Calculated properties

orthorhombic NbO8Ti2Zr (space group Imm2) by LAK → maximum local spin moment 0.363 Bohr magnetons